Simulation summary

According to OFR2, C6Ga4In3Tl (Pm, monoclinic) has an average DOS within approximately ±0.4 eV of the Fermi level of 0.084 states/eV per atom.
According to GGA-PBEsol, the CuFe4Hf5(101) surface (P4/mmm, tetragonal) (t_film = 9.1 Å) has an average DOS within approximately ±0.2 eV of the Fermi level of 0.758 states/eV per atom.
According to PET-OMat-S (machine-learned potential), Co4Ni3Pt3 (Cmmm, orthorhombic) has a G_H of 93.18 GPa, a Young's modulus E in the Hill approximation of 238.2 GPa, a largest normal-mode wavenumber at the simulation cell's Brillouin-zone center of 249.0 cm^-1, an energy relative to the composition-weighted average of Co2Pt3 and Co2Ni3 in their I4/mmm forms of -32.53 meV/atom, a ν_VRH of 0.278 and a v_L (polycrystal) of 4.765 km s⁻¹.
According to rev-vdW-DF2, In2Ga2S3Se3 (R3) has a formation energy from the elements of -0.52 eV per atom.